Computed values

1. NbNi (1 1 0) surface (space group P4/mmm), d_slab = 3.8 Å: DFT-HSE06 (remark: doubtful: it includes the strain energy of another functional's geometry) γ_surf 2.21 J m⁻²
2. CdSbO3 (space group R3), neutral Sb vacancy (site 1 of 2), 30-atom cell, from the pure elements: DFT-HSE06 (remark: doubtful: it includes the strain energy of another functional's geometry) E_f 2.03 eV
3. BeCsF3 (1 0 0) surface (space group P212121), d_slab = 4.8 Å: sX-LDA calculated minimum direct band gap 8.826 eV
4. GeSi (0 0 1) surface (space group P4122), 12.5 Å thick hydrogen-passivated film: HISS valence band maximum below the vacuum level 5.37 eV